Calculations on CH3OH on Rh(211) with 9.4 preadsorbed CO per nm² (surface cell area 1.07 nm²) with rev-vdW-DF2 yield a net Bader charge on the adsorbate of 0.13 e, a work function change on adsorption of -0.30 eV and a highest harmonic wavenumber of the adsorbate of 3564 cm-1.
With r2SCAN+rVV10, we obtain for HNMe2 adsorbed on TiN(111), with a full layer of F in the places of the next N (coverage 1.08 × 10¹⁴ cm⁻², molecular state) (remark: an idealized termination) a net Bader charge on the adsorbate of 0.05 e and a work function change on adsorption of -0.49 eV.